Simulation summary

Crystal & Space group & Case & Theory & Remark & Shortest Ga-P bond (at the core) [Å] & Longest Ga-P bond (at the core) [Å] & P-P bond length (at the core) [Å] & Ga-Ga bond length (at the core) [Å] \\
\hline
GaP & #216 & screw-oriented perfect dislocation, Burgers vector 1/2⟨110⟩, line along ⟨110⟩, core structure: glide set, reconstructed with a double period, dipole array with cores 19 Å apart & r2SCAN & not checked against measurements & 2.30 & 2.52 & 2.30 & 2.62 \\